Computed values

At the r2SCAN level, AlP (F-43m) at a substitutional O doping level of 3.8×10²⁰ cm⁻³ (P-site dopant fraction x = 1.56%) (periodic dopant array, charge state q = 0, cell fixed to the undoped r2SCAN lattice, local symmetry 3m, no SOC) (remark: not checked against measurements) shows a shift of the valence band edge on doping (aligned at the host's cores) of -0.008 eV, a spectral weight kept by the valence band edge of 95 %, a share of the valence band edge on O of 0.2 %, a spin splitting of the valence band edge (minority minus majority) of 0.004 eV, a shift of the conduction band edge on doping (aligned at the host's cores) of 0.010 eV and a spectral weight kept by the conduction band edge of 86 %. At the HSE06 on r²SCAN geometries level, O-doped 3C-SiC (F-43m) with 3.12% of the C sites substituted (1.5×10²¹ cm⁻³) (periodic dopant array, charge state q = 0, cell fixed to the undoped r2SCAN lattice, local symmetry 3m, no SOC) (remark: not checked against measurements; another form is close in energy, and other methods may prefer it) shows a shift of the valence band edge on doping (aligned at the host's cores) of -0.131 eV, a spectral weight kept by the valence band edge of 96 %, a share of the valence band edge on O of 0.8 %, a shift of the conduction band edge on doping (aligned at the host's cores) of -0.180 eV, a spectral weight kept by the conduction band edge of 96 % and a share of the conduction band edge on O of 1.5 %. According to LAK on r²SCAN geometries, AlP (F-43m) at a substitutional Te doping level of 3.8×10²⁰ cm⁻³ (P-site dopant fraction x = 1.56%) (neutral dopants in a periodic supercell, undoped r2SCAN lattice parameters, without SOC) (remark: not checked against measurements) has a shift of the valence band edge on doping (aligned at the host's cores) of -0.019 eV, a spectral weight kept by the valence band edge of 99 %, a share of the valence band edge on Te of 1.4 %, a shift of the conduction band edge on doping (aligned at the host's cores) of -0.035 eV, a spectral weight kept by the conduction band edge of 99 % and a share of the conduction band edge on Te of 1.5 %. According to r2SCAN, C2/m β-Ga2O3 with 4.17% Ta-for-Ga substitution (1.6×10²¹ dopants per cm³) (neutral dopant in a periodic supercell, site coordinated by 6 O, undoped r2SCAN lattice parameters, Cs site symmetry, without SOC) (remark: not checked against measurements) has a shift of the valence band edge on doping (aligned at the host's cores) of -0.078 eV, a spectral weight kept by the valence band edge of 94 %, a share of the valence band edge on Ta of 0.0 %, a spin splitting of the valence band edge (minority minus majority) of 0.001 eV, a shift of the conduction band edge on doping (aligned at the host's cores) of 0.012 eV and a spectral weight kept by the conduction band edge of 90 %.